When Gd2MnAlO6 (R-3) (at 16 GPa) is calculated with DFT-PBE, the change in volume is -7.464 %.
We ran DFT (r2SCAN) on Hf2TiMoN4 (P4mm) (at 3 GPa) and found that its change in volume is -1.062 %.
We ran DFT-PBEsol on hexagonal TiCo6SiGe5 (P6mm, No. 183) (at 5 GPa) and found that its change in volume is -2.358 %.
When tetragonal TlZnScC2 (P-4m2, No. 115) (at 10 GPa) is calculated with DFT-PBE, the change in volume is -12.37 %.
When Li2Mg2CO (R3m) (at 4.5 GPa) is calculated with DFT-PBEsol, the change in volume is -5.127 %.
When orthorhombic GeTeO4 (Cmmm, No. 65) (at 15 GPa) is calculated with DFT-PBEsol, the change in volume is -6.472 %.
When InGaAl2O6 (R3) (at 2 GPa) is calculated with DFT-PBE, the change in volume is -1.003 %.
When trigonal ReMoSSe3 (P3m1, No. 156) (at 1 GPa) is calculated with PBE+D3(BJ), the change in volume is -1.982 %.
We ran PBE+D3(BJ) on hexagonal AlBNP (P-6m2, No. 187) (at 2 GPa) and found that its change in volume is -6.579 %.
We ran DFT-PBE on rhombohedral HgCdSeTe (R3m, No. 160) (at 2 GPa) and found that its change in volume is -4.540 %.
We ran DFT-PBE on tetragonal SnInLa4Si4 (P4/m, No. 83) (at 1.5 GPa) and found that its change in volume is -2.375 %.
We ran DFT-PBE on hexagonal YSbTe4 (P-6m2, No. 187) (at 3 GPa) and found that its change in volume is -8.291 %.
We ran r2SCAN+rVV10 on GeO (P4/nmm) (at 1.5 GPa) and found that its change in volume is -2.909 %.
When trigonal Zn2MgO3 (P-3m1, No. 164) (at 9 GPa) is calculated with DFT-PBE, the change in volume is -4.887 %.
We ran PBE+D3(BJ) on LuAgPF (R3m) (at 4 GPa) and found that its change in volume is -3.834 %.
When tetragonal Hf2CaBaO6 (I-42m, No. 121) (at 1.5 GPa) is calculated with DFT-PBEsol, the change in volume is -0.929 %.
When trigonal silicon carbide (SiC) (P3m1, No. 156) (at 2 GPa) is calculated with rev-vdW-DF2, the change in volume is -2.179 %.
When tetragonal TaBiCa2O6 (I4/m, No. 87) (at 8 GPa) is calculated with DFT (LDA), the change in volume is -4.777 %.
When trigonal SnNiIn2 (P3m1, No. 156) (at 4 GPa) is calculated with DFT-PBE, the change in volume is -7.178 %.
When trigonal SnSi2Ge3 (P3m1, No. 156) (at 1 GPa) is calculated with DFT-PBEsol, the change in volume is -1.407 %.
We ran DFT (r2SCAN) on tetragonal Ti2SrCaO6 (P4/mmm, No. 123) (at 3 GPa) and found that its change in volume is -1.507 %.
When tetragonal GaAgCs2Cl6 (P4/mmm, No. 123) (at 4 GPa) is calculated with DFT-PBEsol, the change in volume is -9.389 %.
We ran DFT (r2SCAN) on rhombohedral ordered Ta0.25Nb0.75N (R-3m, No. 166) (at 5 GPa) and found that its change in volume is -1.471 %.
When rhombohedral Ru3Ta3Nb2 (R-3m, No. 166) (at 3 GPa) is calculated with DFT-PBE, the change in volume is -1.409 %.